{"formula": "2H-GeSi", "xc": "r2SCAN meta-GGA", "net magnetic moment μ [μB per atom]": 0.00}
{"formula": "trigonal intermetallic Co2NiGa3", "sg": "P-3m1", "xc": "r2SCAN meta-GGA", "net magnetic moment μ [μB per atom]": 0.31}